DFT results

Zr2Ti2CN (space group Cmmm); HSE06; theoretical band gap: 0.0 eV